DFT results

With r²SCAN, we obtain for tetragonal MnIn3 (#136) a shear modulus of 30 GPa and a Young's modulus of 73 GPa.
With r²SCAN, we obtain for monoclinic CuCd2AlSe4 (#8) a shear modulus of 19 GPa and a Young's modulus of 51 GPa.
Calculations on orthorhombic BaIn2Te2S2 (#66) with r2SCAN+rVV10 yield a shear modulus of 16 GPa and a Young's modulus of 40 GPa.
Calculations on monoclinic manganese(II) orthophosphate (Mn3(PO4)2) (#14) with r2SCAN+U yield a shear modulus of 36 GPa and a Young's modulus of 96 GPa.
Calculations on rhombohedral Ca5Y3S8 (#166) with r²SCAN yield a shear modulus of 50 GPa and a Young's modulus of 123 GPa.
Calculations on trigonal NiPtSn2 (#164) with r²SCAN yield a shear modulus of 53 GPa and a Young's modulus of 140 GPa.
Calculations on cubic CaCu3Sn4O12 (#204) with r2SCAN+U yield a shear modulus of 97 GPa and a Young's modulus of 250 GPa.
With r2SCAN+U, we obtain for ilmenite-type MnSnO3 (R-3) a shear modulus of 57 GPa and a Young's modulus of 152 GPa.
Calculations on tetragonal NbZn2Al (#123) with r²SCAN yield a shear modulus of 93 GPa and a Young's modulus of 227 GPa.
Calculations on orthorhombic Mg2Co5B4 (#55) with r²SCAN yield a shear modulus of 124 GPa and a Young's modulus of 310 GPa.
With r2SCAN+U, we obtain for triclinic Li8Mn5O10 (#1) a shear modulus of 54 GPa and a Young's modulus of 135 GPa.
With r2SCAN+U, we obtain for monoclinic AgCuFeO4 (#12) a shear modulus of 24 GPa and a Young's modulus of 67 GPa.
With r²SCAN, we obtain for Na3BeH5 (I4/mcm) a shear modulus of 19 GPa and a Young's modulus of 47 GPa.
With r²SCAN, we obtain for rhombohedral Rh5AuGa4 (#166) a shear modulus of 65 GPa and a Young's modulus of 176 GPa.
Calculations on Th5AsS4 (Immm) with r²SCAN yield a shear modulus of 41 GPa and a Young's modulus of 111 GPa.
Calculations on cubic LaAu (#221) with r²SCAN yield a shear modulus of 20 GPa and a Young's modulus of 55 GPa.